Calculated properties

Task: estimate the r2SCAN + Boltzmann transport result for AuCu3-type YSn₃ (remark: this method missed its lab check; the phonons aren't converged).
Answer: phonon contribution to the electrical resistivity at 295 K 28.0 μΩ cm and phonon contribution to the electrical resistivity at 373 K 35.2 μΩ cm